{"compound": "Si diffusion along the Rh Σ5(001) twist GB (fcc)", "method": "r²SCAN", "remark": "this method missed its lab check", "solute segregation energy from the preferred site in bulk rhodium (negative for binding) [eV]": -0.56}
{"compound": "S diffusion along the coincidence-site-lattice interface between Rh(111) and Al-terminated α-Al2O3(0001)", "system": "near-coincidence 3:1 cell, rotated through 30°, Al2O3 layer under -2.2% and -2.2% in-plane strain", "method": "RPBE", "remark": "the same calculation in r2SCAN missed its lab check; an idealized interface; the cell's two interfaces act on each other across the thin layer", "solute segregation energy from the preferred site in bulk rhodium (negative for binding) [eV]": -1.13}